First-principles data

rhombohedral KNbO3 (R3m) by PET-OMat-S (machine-learned potential) → isotropic average of the lattice thermal conductivity tensor at 300 K 7.985 W/m·K, phonon thermal conductivity κph in the plane normal to c at 300 K 8.069 W/m·K, c-axis phonon thermal conductivity κph at T = 300 K 7.817 W/m·K, average lattice thermal conductivity of the isotopically pure crystal at 300 K 8.024 W/m·K; vs lab value: KNbO3 (orthorhombic, Amm2): thermal conductivity 4 W/(m K)